We ran r²SCAN on a K atom occupying an Al lattice site (K$_{Al}$) in vanadium aluminum carbide (P6$_3$/mmc) and found that its local magnetic moment on K is 0 Bohr magnetons, its relaxation volume is 13.5 Å^3, its nearest K–V separation is 2.81 Å and its nearest K–Al separation is 2.97 Å.